Simulation summary

Formula & Case & Theory & Minimum Si-H bond length [Å] & Largest silicon–hydrogen bond length [Å] & Si–Si interatomic distance [Å] & r(Si–Cl) [Å] \\
\hline
gaseous Si2H5Cl⁻ & doublet, anion of: chlorodisilane & ωB97X-D3(BJ) & 1.498 & 1.520 & 2.381 & 2.360 \\